{"formula": "tetragonal Al3Re4", "sg": "P4/nmm", "xc": "r2SCAN, at 300 K with vibrations", "volume at 300 K with vibrations by r2SCAN [Å³ per atom]": 14.22}
{"formula": "L12 ZnCu3", "xc": "r2SCAN, at 300 K with vibrations", "volume at 300 K with vibrations by r2SCAN [Å³ per atom]": 12.10}
{"formula": "rhombohedral ScIrB2O6", "sg": "R-3", "xc": "r2SCAN, at 300 K with vibrations", "volume at 300 K with vibrations by r2SCAN [Å³ per atom]": 9.72}
{"formula": "hexagonal Al3BS6", "sg": "P63", "xc": "r2SCAN, at 300 K with vibrations", "volume at 300 K with vibrations by r2SCAN [Å³ per atom]": 23.22}
{"formula": "tetragonal ZnB2O4", "sg": "I-4", "xc": "r2SCAN, at 300 K with vibrations", "volume at 300 K with vibrations by r2SCAN [Å³ per atom]": 8.39}
{"formula": "tetragonal Be2GeO4", "sg": "I-4", "xc": "r2SCAN, at 300 K with vibrations", "volume at 300 K with vibrations by r2SCAN [Å³ per atom]": 9.20}
{"formula": "orthorhombic TaLu3O7", "sg": "C2221", "xc": "r2SCAN, at 300 K with vibrations", "volume at 300 K with vibrations by r2SCAN [Å³ per atom]": 12.84}
{"formula": "tetragonal Al3Re2W2", "sg": "I4/mmm", "xc": "r2SCAN, at 300 K with vibrations", "volume at 300 K with vibrations by r2SCAN [Å³ per atom]": 14.78}
{"formula": "rhombohedral ScCrB2O6", "sg": "R-3", "xc": "r2SCAN, at 300 K with vibrations", "volume at 300 K with vibrations by r2SCAN [Å³ per atom]": 9.42}
{"formula": "orthorhombic CoReY", "sg": "Imma", "xc": "r2SCAN, at 300 K with vibrations", "volume at 300 K with vibrations by r2SCAN [Å³ per atom]": 17.42}
{"formula": "cubic Mo6Ba4O19", "sg": "I23", "xc": "r2SCAN, at 300 K with vibrations", "volume at 300 K with vibrations by r2SCAN [Å³ per atom]": 14.80}
{"formula": "tetragonal Ag4Mn", "sg": "I4/m", "xc": "r2SCAN, at 300 K with vibrations", "volume at 300 K with vibrations by r2SCAN [Å³ per atom]": 17.24}